Simulation summary

SiGe₃N₄O₂ (space group #1), +3% biaxial strain in the (001) plane | SevenNet-0 (machine-learned potential) | total energy per atom referenced to zero strain 14.98 meV per atom | mean in-plane stress (negative in compression) 5.779 GPa
TiZrHfTe₆ (space group #8), -1% uniaxial strain along [010] | v2-sregTM | electronic density of states near the Fermi level (within about 0.2 eV) 0.315 states/eV per atom
Pt₂SnTiS₈ (space group #10) | rVV10 | arithmetic mean of the Voigt and Reuss shear moduli 27.32 GPa | isotropic Young's modulus in the Voigt–Reuss–Hill (VRH) scheme 68.93 GPa | Poisson's ratio (Voigt–Reuss–Hill average) 0.261
C16F8I2 (space group P21/c) | r²SCAN+D3(BJ) | minimum first-shell coordination distance d_min of C 1.219 Å | distance from C to its farthest first-shell neighbor 1.415 Å
RhCu7 (space group Fm-3m), +2% biaxial strain in the (001) plane | GFN1-xTB (tight binding) | total energy per atom referenced to zero strain 2.130 meV per atom | mean in-plane stress (negative in compression) 1.202 GPa
ZrHfB₂ (space group #123) | DFT (LDA) | electronic density of states near the Fermi level (within about 0.2 eV) 0.581 states/eV per atom | average vF 6.450 10⁵ m/s
zinc-blende MgSe, +1.5% biaxial strain in the (001) plane | hybrid DFT (HSE06) | calculated Eg 3.5 eV; vs experiment: unstrained MgSe (zinc blende, F-43m): band gap = 4.05 eV (300 K)
SbTeSe₄ (space group #12) | optPBE-vdW | electronic density of states near the Fermi level (within about 0.4 eV) 0.330 states/eV per atom